First-principles data

crystal & system & functional & remark & E$_{seg}$,min (from a substitutional site in bulk Al$_3$Sc, negative if bound) [eV] \\
\hline
Cl substituting for Sc at the coincidence interface of Al3Sc(111) with Ta-terminated WC-type TaN(0001) & one solute atom per 0.87 nm², matched at 1:4 surface cells, rotated by 0°, TaN strained by -1.6% and -1.6% & GGA-PBEsol & not checked against measurements; an idealized interface, with no sites tried inside the TaN & -0.95 \\